SnSi7C8 [R3m], under +4.5% shear between [11-20] and [1-100]; PET-MAD-S 1.6 (machine-learned potential); energy relative to the unstrained cell 11.88 meV/atom; shear stress 7.754 GPa
Yb2SO [P4/mmm]; MACE-MPA-0+D3(BJ) (machine-learned potential); lowest optical phonon at the zone centre (negative if imaginary) -67.87 cm⁻¹
Co3Fe [Pm-3m]; PBE; net magnetic moment 1.87 μB per atom
SnGe4SeTe4 [Cm], (100) biaxial strain, ε∥ = -3%, ε⊥ = 0; LDA (remark: doubtful); theoretical band gap 0.22 eV
HfNb3N4 (hafnium niobium nitride) [Imm2], biaxially strained by +3% in the (100) plane; PET-OMat-S (machine-learned potential); energy relative to the unstrained cell 34.63 meV/atom; mean in-plane stress, positive in tension 16.00 GPa
SeVO4F [C2/c]; PBE+U; largest spin moment on one atom 1.880 μB
Mg2CdZn2O5 (magnesium cadmium zinc oxide) [R3m], biaxially strained by +1.5% in the (10-10) plane; PBE; hole mass (harmonic mean over directions) 0.589 m_e; energy relative to the unstrained cell 2.963 meV/atom; mean in-plane stress, positive in tension 2.582 GPa
CrMoN2 (chromium molybdenum nitride) [P-3m1], +2.25% [1-100] uniaxial strain; PBEsol; lattice constant a 2.809 Å; lattice constant c 5.329 Å; density 8.139 g/cm³; mean distance to the nearest neighbour 2.056 Å; shortest distance from N to its first shell of neighbours 2.024 Å; longest distance from N to its first shell of neighbours 2.158 Å
HgCdSnSe2S2 [C2]; GLLB-SC; mean electron effective mass 0.17 electron masses
BaSrZr2O6 [Pmm2], -2% uniaxial strain along [100]; PBEsol; longest distance from Sr to its first shell of neighbours 3.199 Å; mean transverse strain 0.540 %
Fe-Co-Ni compound FeCoNi [I4mm], under 8 GPa pressure; MEAM (force field); volume 10.9 Å³ per atom
CuPt-ordered In2PAs [R3m], -1% uniaxial strain along [0001]; r2SCAN; volume 26.9 Å³ per atom
Ni-Pt compound NiPt [R-3m], +2.4% [0001] uniaxial strain; r2SCAN; net magnetic moment 0.56 μB per atom [lab value: unstrained NiPt (disordered, Fm-3m): saturation moment per atom 0.25 μB (disordered, vibrating sample magnetometer)]
RbPbI2Br [Pmmm], at 3 GPa; r2SCAN; longest distance from Pb to its first shell of neighbours 3.161 Å; change in volume -13.15 %
lanthanum yttrium oxide (LaYO3) [P3m1], +3% [11-20] uniaxial strain; PBEsol; lowest optical phonon at the zone centre (negative if imaginary) 119.7 cm⁻¹; mean electronic relative permittivity 4.710; long-wavelength refractive index (mean over directions) 2.170
Bi2Te2Se, sheet; MS2; theoretical band gap 1.10 eV